{"compound": "15R-ZnS", "system": "initial symmetry R3m, configuration 2", "method": "PET-OMAD-S (machine-learned potential)", "energy relative to the R3m (form 1) phase [meV per atom]": 0.46}